Relaxed structures from a DFT study of atomic I adsorbed on Si-terminated CoSi2(111) precovered with 4.0 (Cp) per nm²

They can include metastable forms and reference structures, such as a clean host or a free molecule. Learned potentials proposed many of the starting structures, and made any amorphous part.

A slab (C30Co48H30ISi96), relaxed in rev-vdW-DF2 with the first 72 atoms held:
205
Lattice="13.1029 0 0 -6.5515 11.3475 0 0 0 30" pbc="T T F"
Si 4.368 0 6
Si 10.919 0 6
Si 1.092 1.891 6
Si 7.643 1.891 6
Si -2.184 3.783 6
Si 4.368 3.783 6
Si 1.092 5.674 6
Si 7.643 5.674 6
Si -2.184 7.565 6
Si 4.368 7.565 6
Si -5.46 9.456 6
Si 1.092 9.456 6
Co 2.184 0 6.772
Co 8.735 0 6.772
Co -1.092 1.891 6.772
Co 5.46 1.891 6.772
Co 2.184 3.783 6.772
Co 8.735 3.783 6.772
Co -1.092 5.674 6.772
Co 5.459 5.674 6.772
Co -4.368 7.565 6.772
Co 2.184 7.565 6.772
Co -1.092 9.456 6.772
Co 5.459 9.456 6.772
Si 0 0 7.544
Si 6.551 0 7.544
Si 3.276 1.891 7.544
Si 9.827 1.891 7.544
Si 0 3.783 7.544
Si 6.551 3.783 7.544
Si -3.276 5.674 7.544
Si 3.276 5.674 7.544
Si 0 7.565 7.544
Si 6.551 7.565 7.544
Si -3.276 9.456 7.544
Si 3.276 9.456 7.544
Si 2.184 0 9.088
Si 8.735 0 9.088
Si -1.092 1.891 9.088
Si 5.46 1.891 9.088
Si 2.184 3.783 9.088
Si 8.735 3.783 9.088
Si -1.092 5.674 9.088
Si 5.459 5.674 9.088
Si -4.368 7.565 9.088
Si 2.184 7.565 9.088
Si -1.092 9.456 9.088
Si 5.459 9.456 9.088
Co 0 0 9.861
Co 6.551 0 9.861
Co 3.276 1.891 9.861
Co 9.827 1.891 9.861
Co 0 3.783 9.861
Co 6.551 3.783 9.861
Co -3.276 5.674 9.861
Co 3.276 5.674 9.861
Co 0 7.565 9.861
Co 6.551 7.565 9.861
Co -3.276 9.456 9.861
Co 3.276 9.456 9.861
Si 4.368 0 10.633
Si 10.919 0 10.633
Si 1.092 1.891 10.633
Si 7.643 1.891 10.633
Si -2.184 3.783 10.633
Si 4.368 3.783 10.633
Si 1.092 5.674 10.633
Si 7.643 5.674 10.633
Si -2.184 7.565 10.633
Si 4.368 7.565 10.633
Si -5.46 9.456 10.633
Si 1.092 9.456 10.633
Si 6.56 0.008 12.177
Si 3.297 1.886 12.17
Si 9.832 1.906 12.177
Si 0.001 3.783 12.168
Si 6.541 3.798 12.17
Si -3.282 5.686 12.174
Si 3.266 5.664 12.171
Si -0.004 7.56 12.173
Si 6.537 7.569 12.167
Si -3.263 9.438 12.185
Si 3.267 9.466 12.174
Si 6.547 11.346 12.169
Co 1.1 1.898 12.93
Co 7.639 1.908 12.936
Co 1.076 5.673 12.935
Co 1.074 9.453 12.944
Co 7.639 9.454 12.937
Co -2.165 11.336 12.948
Co 10.919 0.002 12.983
Co -2.172 3.812 12.972
Co 4.365 3.779 12.976
Co 7.644 5.687 12.957
Co -2.163 7.545 12.988
Co 4.35 7.568 12.952
Si -1.083 1.897 13.647
Si 5.447 5.68 13.647
Si -4.361 11.342 13.642
Si 8.734 0.015 13.673
Si 5.468 1.9 13.718
Si 2.197 3.771 13.71
Si 8.731 3.795 13.66
Si -4.374 7.576 13.703
Si 2.186 7.569 13.697
Si -1.093 9.45 13.74
Si 5.456 9.454 13.672
Si -1.092 5.667 13.781
Si 4.409 0.051 15.242
Si 1.096 1.82 15.233
Si 1.125 5.646 15.168
Si 1.147 9.481 15.228
Si 7.676 1.932 15.271
Si 4.371 3.738 15.328
Si 10.861 3.785 15.291
Si 7.65 5.754 15.293
Si -2.22 7.498 15.271
Si 4.291 7.638 15.302
Si 7.598 9.481 15.269
Si 10.902 0.023 15.406
Co 2.237 0.014 15.913
Co 8.728 0.005 15.945
Co -1.093 1.908 15.905
Co 8.695 3.818 15.921
Co 5.433 5.728 15.893
Co 5.443 9.485 15.937
Co 2.148 3.76 16.032
Co -4.335 7.623 16.043
Co 2.129 7.563 16.033
Co 5.526 1.858 16.096
Co -1.093 9.419 16.077
Co -1.081 5.648 16.244
Si 0.02 7.561 16.438
Si 0.007 3.701 16.463
Si -3.315 9.512 16.518
Si 0.067 11.336 16.537
Si 3.346 5.67 16.67
Si 6.509 7.587 16.686
Si 0.087 0.035 16.812
Si 3.252 1.879 16.758
Si 9.798 1.948 16.818
Si 6.539 3.915 16.752
Si 9.758 5.629 16.793
Si 3.242 9.457 16.874
C 1.241 4.391 17.994
C 1.263 6.891 17.975
C -0.22 4.918 18.064
C -0.209 6.383 18.056
C -4.234 7.772 18.121
C 5.588 1.953 18.175
C 2.137 5.634 18.172
C 7.385 7.75 18.472
C 4.115 1.908 18.554
C 6.115 3.333 18.557
C -3.663 6.414 18.564
H -3.701 8.589 18.639
H 6.165 1.162 18.667
H 1.407 3.584 18.709
H 1.449 7.681 18.71
H 5.081 7.756 18.713
C 0.175 0.08 18.807
H 10.632 0.981 18.807
C 9.819 1.733 18.794
H -0.896 4.438 18.777
H -0.86 6.896 18.77
I -1.125 9.758 18.769
H 8.075 0.312 18.861
H 6.982 8.676 18.898
C 3.451 9.329 18.872
H 3.78 0.973 19.026
H -0.742 2.143 19.026
H 4.051 10.254 18.986
H 7.057 3.318 19.12
H -2.703 6.475 19.102
H 5.844 10.801 19.052
H 2.603 5.648 19.172
C 3.9 3.155 19.308
C 4.982 3.964 19.264
C 7.229 6.555 19.323
C 4.24 8.134 19.278
C 8.593 1.122 19.363
C 0.017 1.451 19.363
C 8.35 5.807 19.358
H -4.766 9.917 19.446
C -5.191 10.907 19.552
H 10.984 3.49 19.72
H 5.019 4.955 19.711
C 10.135 2.815 19.771
H 2.971 3.399 19.82
H 6.305 6.318 19.843
H 8.463 4.86 19.88
C 2.366 9.368 19.903
H 1.607 10.134 19.981
C 0.956 1.676 20.32
C 1.788 0.494 20.443
C 3.708 7.585 20.404
C 8.263 1.733 20.53
C 9.233 2.781 20.789
C 2.552 8.361 20.8
H 1.056 2.582 20.918
H 4.082 6.707 20.933
H 2.617 0.377 21.141
H 7.409 1.494 21.165
H 9.234 3.433 21.663
H 1.933 8.171 21.677

A slab (C30Co48H30ISi96), relaxed in rev-vdW-DF2 with the first 72 atoms held:
205
Lattice="13.1029 0 0 -6.5515 11.3475 0 0 0 30" pbc="T T F"
Si 4.368 0 6
Si 10.919 0 6
Si 1.092 1.891 6
Si 7.643 1.891 6
Si -2.184 3.783 6
Si 4.368 3.783 6
Si 1.092 5.674 6
Si 7.643 5.674 6
Si -2.184 7.565 6
Si 4.368 7.565 6
Si -5.46 9.456 6
Si 1.092 9.456 6
Co 2.184 0 6.772
Co 8.735 0 6.772
Co -1.092 1.891 6.772
Co 5.46 1.891 6.772
Co 2.184 3.783 6.772
Co 8.735 3.783 6.772
Co -1.092 5.674 6.772
Co 5.459 5.674 6.772
Co -4.368 7.565 6.772
Co 2.184 7.565 6.772
Co -1.092 9.456 6.772
Co 5.459 9.456 6.772
Si 0 0 7.544
Si 6.551 0 7.544
Si 3.276 1.891 7.544
Si 9.827 1.891 7.544
Si 0 3.783 7.544
Si 6.551 3.783 7.544
Si -3.276 5.674 7.544
Si 3.276 5.674 7.544
Si 0 7.565 7.544
Si 6.551 7.565 7.544
Si -3.276 9.456 7.544
Si 3.276 9.456 7.544
Si 2.184 0 9.088
Si 8.735 0 9.088
Si -1.092 1.891 9.088
Si 5.46 1.891 9.088
Si 2.184 3.783 9.088
Si 8.735 3.783 9.088
Si -1.092 5.674 9.088
Si 5.459 5.674 9.088
Si -4.368 7.565 9.088
Si 2.184 7.565 9.088
Si -1.092 9.456 9.088
Si 5.459 9.456 9.088
Co 0 0 9.861
Co 6.551 0 9.861
Co 3.276 1.891 9.861
Co 9.827 1.891 9.861
Co 0 3.783 9.861
Co 6.551 3.783 9.861
Co -3.276 5.674 9.861
Co 3.276 5.674 9.861
Co 0 7.565 9.861
Co 6.551 7.565 9.861
Co -3.276 9.456 9.861
Co 3.276 9.456 9.861
Si 4.368 0 10.633
Si 10.919 0 10.633
Si 1.092 1.891 10.633
Si 7.643 1.891 10.633
Si -2.184 3.783 10.633
Si 4.368 3.783 10.633
Si 1.092 5.674 10.633
Si 7.643 5.674 10.633
Si -2.184 7.565 10.633
Si 4.368 7.565 10.633
Si -5.46 9.456 10.633
Si 1.092 9.456 10.633
Si 6.537 0.01 12.162
Si 3.284 1.865 12.185
Si 9.818 1.903 12.165
Si -0.007 3.762 12.162
Si 6.538 3.815 12.171
Si -3.255 5.686 12.179
Si 3.297 5.662 12.182
Si -0.007 7.578 12.161
Si 6.563 7.559 12.168
Si -3.243 9.466 12.19
Si 3.279 9.465 12.169
Si 6.536 11.344 12.173
Co 7.601 1.929 12.929
Co -2.173 3.766 12.941
Co 1.077 5.679 12.88
Co 4.374 7.569 12.936
Co -5.447 9.466 12.915
Co 10.913 0.027 13.017
Co 1.07 1.874 12.971
Co 4.379 3.757 12.993
Co 7.66 5.678 12.964
Co -2.154 7.588 13.001
Co 1.061 9.459 12.96
Co -2.149 11.341 13.026
Si 8.695 0.029 13.557
Si 2.174 3.78 13.596
Si 2.189 7.567 13.633
Si 8.734 3.798 13.699
Si -1.084 5.678 13.694
Si 5.472 5.675 13.708
Si -4.356 7.572 13.655
Si 5.478 9.451 13.654
Si -4.363 11.338 13.685
Si -1.076 1.885 13.795
Si 5.447 1.894 13.793
Si -1.072 9.458 13.831
Si 1.118 5.688 15.134
Si 7.618 1.912 15.193
Si -2.174 3.783 15.175
Si -5.414 9.465 15.239
Si 1.137 1.801 15.3
Si 4.435 3.737 15.345
Si 7.647 5.657 15.308
Si -2.049 7.544 15.334
Si 4.406 7.58 15.276
Si 1.158 9.383 15.28
Si -2.117 11.332 15.347
Si 4.538 11.296 15.351
Co 2.196 3.773 15.839
Co 2.282 11.339 15.78
Co 2.212 7.524 15.908
Co -4.275 7.565 15.917
Co 5.55 9.401 15.914
Co 8.766 3.726 16.037
Co -1.032 5.594 16.035
Co 5.443 5.704 16.041
Co -4.281 11.321 15.968
Co 5.494 1.885 16.198
Co -1.042 1.875 16.266
Co -0.983 9.442 16.307
Si 9.817 1.849 16.421
Si 0.096 3.785 16.443
Si 6.748 -0.001 16.495
Si 3.24 5.657 16.499
Si -3.267 9.431 16.63
Si -3.277 5.716 16.683
Si 6.682 7.573 16.733
Si 3.338 9.448 16.736
Si 6.61 3.85 16.773
Si 0.123 7.427 16.803
Si 3.214 1.955 16.887
Si -6.427 11.254 16.904
C 10.978 2.25 18.046
C 9.775 3.239 17.992
C -1.18 4.53 17.979
C -0.863 3.006 18.054
C 5.375 5.818 18.123
C 10.388 4.648 18.186
C -0.483 9.2 18.282
H 1.822 9.283 18.439
C -1.938 9.408 18.39
C 6.128 4.558 18.544
H 4.373 5.841 18.591
C 6.234 7.004 18.561
H -5.212 9.03 18.638
I 6.388 1.249 18.728
H 10.888 1.401 18.728
H 1.693 1.717 18.686
H 9.004 2.978 18.724
H 1.961 4.413 18.715
H -0.583 5.079 18.714
C -0.177 7.8 18.748
C 2.881 9.477 18.667
H 0.17 9.986 18.66
H -2.277 10.406 18.693
C 2.666 2.236 18.8
H -0.111 2.7 18.789
H 5.516 10.289 18.779
C 6.491 10.806 18.858
H 5.472 3.808 19.013
H 5.695 7.837 19.032
C -2.443 8.223 19.106
H 9.19 0.334 19.152
H 10.138 5.031 19.19
C -5.516 9.878 19.247
C 2.497 3.645 19.269
C -1.439 7.338 19.33
H 3.411 7.358 19.294
H 0.747 7.635 19.316
C 7.234 5.05 19.395
C 7.299 6.4 19.391
H -3.479 8.086 19.398
C 3.009 10.713 19.477
C 3.41 8.414 19.555
C 3.423 1.604 19.911
H -1.553 6.407 19.88
C -0.084 0.439 19.981
H 3.655 0.545 19.957
H 7.905 4.393 19.953
H 8.024 6.988 19.955
H 12.278 1.22 20.118
C -4.97 10.281 20.427
C 3.117 3.801 20.472
C 3.821 8.974 20.729
C 3.563 10.402 20.683
C 0.872 0.11 20.892
C 3.689 2.53 20.875
H -4.138 9.807 20.949
H 3.172 4.725 21.049
H 3.78 11.098 21.492
H 4.264 8.445 21.572
H 1.074 0.636 21.824
H 4.23 2.35 21.805

A slab (C30Co48H30ISi96), relaxed in rev-vdW-DF2 with the first 72 atoms held:
205
Lattice="13.1029 0 0 -6.5515 11.3475 0 0 0 30" pbc="T T F"
Si 4.368 0 6
Si 10.919 0 6
Si 1.092 1.891 6
Si 7.643 1.891 6
Si -2.184 3.783 6
Si 4.368 3.783 6
Si 1.092 5.674 6
Si 7.643 5.674 6
Si -2.184 7.565 6
Si 4.368 7.565 6
Si -5.46 9.456 6
Si 1.092 9.456 6
Co 2.184 0 6.772
Co 8.735 0 6.772
Co -1.092 1.891 6.772
Co 5.46 1.891 6.772
Co 2.184 3.783 6.772
Co 8.735 3.783 6.772
Co -1.092 5.674 6.772
Co 5.459 5.674 6.772
Co -4.368 7.565 6.772
Co 2.184 7.565 6.772
Co -1.092 9.456 6.772
Co 5.459 9.456 6.772
Si 0 0 7.544
Si 6.551 0 7.544
Si 3.276 1.891 7.544
Si 9.827 1.891 7.544
Si 0 3.783 7.544
Si 6.551 3.783 7.544
Si -3.276 5.674 7.544
Si 3.276 5.674 7.544
Si 0 7.565 7.544
Si 6.551 7.565 7.544
Si -3.276 9.456 7.544
Si 3.276 9.456 7.544
Si 2.184 0 9.088
Si 8.735 0 9.088
Si -1.092 1.891 9.088
Si 5.46 1.891 9.088
Si 2.184 3.783 9.088
Si 8.735 3.783 9.088
Si -1.092 5.674 9.088
Si 5.459 5.674 9.088
Si -4.368 7.565 9.088
Si 2.184 7.565 9.088
Si -1.092 9.456 9.088
Si 5.459 9.456 9.088
Co 0 0 9.861
Co 6.551 0 9.861
Co 3.276 1.891 9.861
Co 9.827 1.891 9.861
Co 0 3.783 9.861
Co 6.551 3.783 9.861
Co -3.276 5.674 9.861
Co 3.276 5.674 9.861
Co 0 7.565 9.861
Co 6.551 7.565 9.861
Co -3.276 9.456 9.861
Co 3.276 9.456 9.861
Si 4.368 0 10.633
Si 10.919 0 10.633
Si 1.092 1.891 10.633
Si 7.643 1.891 10.633
Si -2.184 3.783 10.633
Si 4.368 3.783 10.633
Si 1.092 5.674 10.633
Si 7.643 5.674 10.633
Si -2.184 7.565 10.633
Si 4.368 7.565 10.633
Si -5.46 9.456 10.633
Si 1.092 9.456 10.633
Si 0.038 3.74 12.148
Si 0.003 0.025 12.18
Si 3.275 1.863 12.183
Si 9.816 1.883 12.168
Si 6.526 3.798 12.164
Si 3.311 5.682 12.16
Si 9.805 5.7 12.155
Si 0.031 7.574 12.162
Si 6.546 7.577 12.171
Si -3.258 9.422 12.187
Si 3.252 9.468 12.179
Si -0.01 11.327 12.175
Co 7.62 1.894 12.896
Co 10.918 3.769 12.898
Co 1.166 5.644 12.916
Co -5.456 9.467 12.936
Co 10.914 0.017 12.961
Co 4.338 3.773 12.97
Co 7.649 5.689 12.995
Co 4.358 7.59 12.958
Co 1.061 9.452 13.012
Co -2.173 11.292 12.976
Co 1.105 1.906 13.053
Co -2.15 7.548 13.055
Si -1.025 5.625 13.403
Si 8.719 0.016 13.645
Si 8.724 3.773 13.597
Si 5.441 5.682 13.614
Si -1.096 1.905 13.704
Si 5.439 1.877 13.664
Si -4.38 7.595 13.7
Si 2.182 7.573 13.729
Si 5.461 9.485 13.657
Si -4.358 11.338 13.68
Si 2.192 3.772 13.812
Si -1.079 9.447 13.843
Si 7.609 1.962 15.172
Si 10.807 3.829 15.204
Si 1.04 5.665 15.175
Si 10.894 0.086 15.318
Si 4.344 3.718 15.288
Si 4.371 7.693 15.287
Si 7.545 9.562 15.286
Si -2.186 11.317 15.285
Si 1.041 1.981 15.416
Si 7.595 5.813 15.369
Si -2.299 7.716 15.375
Si 1.097 9.415 15.354
Co -1.247 5.778 15.551
Co 2.177 0.072 15.949
Co 8.672 0.062 15.899
Co 5.46 1.861 15.944
Co 8.659 3.87 15.861
Co 5.396 5.696 15.852
Co 5.41 9.578 15.928
Co -1.163 2.027 15.988
Co 8.639 7.704 15.985
Co 2.158 7.541 16.068
Co 2.159 3.829 16.278
Co -1.051 9.44 16.286
Si 3.295 5.736 16.402
Si 9.732 1.969 16.524
Si 6.569 0.074 16.623
Si -0.203 4.008 16.622
Si 6.509 3.843 16.662
Si 9.77 5.757 16.696
Si -0.052 7.358 16.706
Si -3.398 9.547 16.673
Si -0.003 0.152 16.834
Si 3.299 1.884 16.8
Si 6.419 7.626 16.772
Si 3.197 9.524 16.759
C 5.847 1.479 18.042
C 2.128 6.406 18.031
C 2.609 4.926 18.091
C 1.499 4.046 18.278
C 0.21 4.806 18.328
C 0.583 6.319 18.258
C 6.516 2.83 18.382
C 4.362 1.631 18.48
H 3.552 4.662 18.578
C -2.925 5.606 18.637
H -1.912 6.039 18.62
H 10.794 0.3 18.655
H 6.3 0.721 18.727
H 7.579 2.755 18.654
H 10.674 3.387 18.673
H 7.209 6.482 18.674
C 6.457 7.297 18.711
C 3.089 9.71 18.71
C 0.12 0.308 18.826
H 1.592 3.112 18.832
H 2.667 7.022 18.758
H 3.953 0.699 18.892
I -1.746 9.316 18.856
H 3.885 9.006 19.022
C 10.134 4.207 19.137
H 6.103 10.732 19.061
C 3.391 11.117 19.051
H -0.443 4.531 19.164
H 4.673 5.979 19.17
H 0.322 6.793 19.221
H 7.818 9.027 19.239
H -4.349 10.791 19.183
H 11.622 1.857 19.382
C 5.629 3.383 19.428
C 5.251 6.851 19.444
H 1.288 8.504 19.436
C 1.806 9.456 19.41
C 1.461 0.188 19.458
C 4.439 2.737 19.469
C 6.935 8.453 19.498
C -0.486 1.463 19.553
C 9.317 6.342 19.591
H -3.925 7.415 19.567
C 8.96 0.273 19.852
H 5.903 4.244 20.039
H 3.612 2.998 20.131
C 1.431 10.581 20.085
H 8.904 1.288 20.241
C 9.316 4.147 20.227
C 1.583 1.102 20.46
C 0.369 1.896 20.518
C 8.812 5.476 20.513
C 5.06 7.651 20.532
C 6.102 8.664 20.556
H 0.547 10.683 20.715
H 9.087 3.26 20.816
H 2.438 1.206 21.127
H 0.174 2.704 21.225
H 8.15 5.738 21.339
H 4.258 7.561 21.265
H 6.192 9.459 21.297

A slab (C30Co48H30ISi96), relaxed in rev-vdW-DF2 with the first 72 atoms held:
205
Lattice="13.1029 0 0 -6.5515 11.3475 0 0 0 30" pbc="T T F"
Si 4.368 0 6
Si 10.919 0 6
Si 1.092 1.891 6
Si 7.643 1.891 6
Si -2.184 3.783 6
Si 4.368 3.783 6
Si 1.092 5.674 6
Si 7.643 5.674 6
Si -2.184 7.565 6
Si 4.368 7.565 6
Si -5.46 9.456 6
Si 1.092 9.456 6
Co 2.184 0 6.772
Co 8.735 0 6.772
Co -1.092 1.891 6.772
Co 5.46 1.891 6.772
Co 2.184 3.783 6.772
Co 8.735 3.783 6.772
Co -1.092 5.674 6.772
Co 5.459 5.674 6.772
Co -4.368 7.565 6.772
Co 2.184 7.565 6.772
Co -1.092 9.456 6.772
Co 5.459 9.456 6.772
Si 0 0 7.544
Si 6.551 0 7.544
Si 3.276 1.891 7.544
Si 9.827 1.891 7.544
Si 0 3.783 7.544
Si 6.551 3.783 7.544
Si -3.276 5.674 7.544
Si 3.276 5.674 7.544
Si 0 7.565 7.544
Si 6.551 7.565 7.544
Si -3.276 9.456 7.544
Si 3.276 9.456 7.544
Si 2.184 0 9.088
Si 8.735 0 9.088
Si -1.092 1.891 9.088
Si 5.46 1.891 9.088
Si 2.184 3.783 9.088
Si 8.735 3.783 9.088
Si -1.092 5.674 9.088
Si 5.459 5.674 9.088
Si -4.368 7.565 9.088
Si 2.184 7.565 9.088
Si -1.092 9.456 9.088
Si 5.459 9.456 9.088
Co 0 0 9.861
Co 6.551 0 9.861
Co 3.276 1.891 9.861
Co 9.827 1.891 9.861
Co 0 3.783 9.861
Co 6.551 3.783 9.861
Co -3.276 5.674 9.861
Co 3.276 5.674 9.861
Co 0 7.565 9.861
Co 6.551 7.565 9.861
Co -3.276 9.456 9.861
Co 3.276 9.456 9.861
Si 4.368 0 10.633
Si 10.919 0 10.633
Si 1.092 1.891 10.633
Si 7.643 1.891 10.633
Si -2.184 3.783 10.633
Si 4.368 3.783 10.633
Si 1.092 5.674 10.633
Si 7.643 5.674 10.633
Si -2.184 7.565 10.633
Si 4.368 7.565 10.633
Si -5.46 9.456 10.633
Si 1.092 9.456 10.633
Si -0.01 3.77 12.148
Si 6.487 0.013 12.17
Si 3.296 1.864 12.183
Si 9.836 1.901 12.164
Si 6.508 3.805 12.175
Si -3.247 5.679 12.179
Si 3.313 5.658 12.181
Si 6.552 7.542 12.162
Si -0.037 7.578 12.159
Si -3.241 9.464 12.186
Si 3.31 9.465 12.167
Si 6.498 11.334 12.178
Co 1.062 1.871 12.931
Co 7.601 1.934 12.911
Co -2.157 3.765 12.949
Co 1.069 5.685 12.859
Co 7.653 5.652 12.949
Co 7.629 9.449 12.914
Co 1.076 9.455 12.88
Co 4.377 7.567 12.97
Co 4.365 0.003 13.138
Co 10.894 0.028 13.138
Co 4.363 3.743 13.086
Co -2.18 7.585 13.069
Si 8.655 0.021 13.487
Si 2.131 3.784 13.534
Si 2.18 7.569 13.591
Si 8.709 7.557 13.612
Si -4.416 11.33 13.611
Si 8.755 3.795 13.689
Si -1.06 5.684 13.709
Si 5.492 5.675 13.725
Si 5.495 9.437 13.703
Si -1.036 1.891 13.806
Si 5.492 1.883 13.839
Si -1.02 9.458 13.799
Si 1.216 5.698 15.116
Si 7.75 1.912 15.172
Si -2.054 3.791 15.179
Si 1.349 9.434 15.171
Si 1.272 1.796 15.262
Si 7.764 5.656 15.292
Si 4.535 7.596 15.316
Si -5.264 9.453 15.264
Si 4.62 3.72 15.429
Si -1.865 7.574 15.403
Si 4.753 11.298 15.43
Si -1.882 11.281 15.465
Co 9.058 0.028 15.665
Co 2.364 3.77 15.752
Co -4.115 7.561 15.853
Co 2.307 7.551 15.87
Co -4.085 11.314 15.854
Co 8.888 3.729 16.035
Co -0.893 5.568 16.045
Co 5.708 9.389 15.975
Co 5.575 5.719 16.06
Co 5.696 1.862 16.244
Co -0.682 9.442 16.187
Co -0.862 1.885 16.287
Si 9.983 1.873 16.412
Si 0.274 3.786 16.42
Si 3.348 5.678 16.455
Si 0.452 11.333 16.525
Si -3.138 5.717 16.666
Si 3.445 9.467 16.718
Si 3.384 1.952 16.84
Si 6.755 3.867 16.81
Si 6.867 7.555 16.756
Si -3.075 9.406 16.754
Si 0.223 7.4 16.871
Si -6.197 11.271 16.894
C 9.918 3.224 17.998
C -1.078 4.572 17.964
C 11.149 2.271 18.051
C -0.712 3.065 18.054
C 5.499 5.823 18.131
C -2.614 4.652 18.181
C -0.678 9.207 18.228
H 1.807 9.485 18.38
C -2.177 9.28 18.519
H 1.851 1.702 18.644
H 2.071 4.402 18.649
C 6.245 4.563 18.569
H 4.493 5.856 18.588
C 6.356 7.008 18.58
C 2.885 9.492 18.62
H 11.081 1.421 18.732
C 2.819 2.236 18.737
H 9.152 2.944 18.729
H -0.498 5.146 18.693
C -0.179 7.842 18.735
H -5.05 9.017 18.689
H -0.129 10.014 18.722
H 5.709 10.352 18.749
I 6.637 1.227 18.759
H 0.04 2.788 18.801
C 6.701 10.84 18.843
H 5.583 3.805 19.015
H 5.8 7.849 19.017
H -2.474 10.217 19.016
H 3.172 7.288 19.095
H 9.512 0.327 19.239
C 2.621 3.644 19.202
H -2.877 5.037 19.181
H 0.751 7.866 19.323
C -2.444 8.063 19.319
C -5.35 9.883 19.275
C 3.3 8.317 19.426
C 7.319 5.055 19.462
C 7.375 6.405 19.467
C -1.346 7.29 19.454
C 3.22 10.649 19.486
C 3.594 1.626 19.849
H -3.412 7.834 19.758
H 3.86 0.575 19.894
C 0.117 0.483 19.959
H 7.968 4.398 20.045
H -0.602 1.288 20.067
H -1.308 6.388 20.067
H 8.057 6.994 20.077
C 3.235 3.815 20.405
C -4.834 10.278 20.471
C 3.851 8.748 20.596
C 3.789 10.197 20.639
C 3.838 2.559 20.811
C 1.029 0.13 20.904
H 3.267 4.742 20.98
H -4.037 9.782 21.026
H 4.274 8.116 21.378
H 4.148 10.812 21.464
H 4.387 2.396 21.738
H 1.214 0.655 21.841
